1. BaCsAsP6 in P2_1/m, #11: PBEsol net magnetization 0.00 Bohr magnetons per atom
2. Ba4Bi2I in I-42d: r²SCAN net magnetization 0.14 Bohr magnetons per atom
3. PdBrCl in P2_1, #4: r2SCAN+rVV10 net magnetization 0.00 Bohr magnetons per atom
4. Sr2Sn in Pnma: PBE net magnetization 0.00 Bohr magnetons per atom
5. VMn2PN4 in P2_1, #4: r²SCAN (remark: the magnetic order is undecided) net magnetization 0.00 Bohr magnetons per atom
6. beta-SnSe in Cmcm, #63: r2SCAN+rVV10 net magnetization 0.00 Bohr magnetons per atom
7. IO3 in C2/m: r2SCAN+D3 net magnetization 0.00 Bohr magnetons per atom
8. sodium iron bromide (Na2FeBr4) in Cmmm, #65: r2SCAN+U net magnetization 0.00 Bohr magnetons per atom
9. KCuCoF7 in Pc: r2SCAN+U net magnetization 0.00 Bohr magnetons per atom
10. OsKO2F2 in C222_1, #20: r2SCAN+rVV10 net magnetization 0.00 Bohr magnetons per atom
11. Fe2TeO5 in P2_1, #4: r2SCAN+rVV10 net magnetization 0.00 Bohr magnetons per atom
12. rubidium chromium chloride (RbCrCl3) in P3_121, #152: PBE+U net magnetization 0.80 Bohr magnetons per atom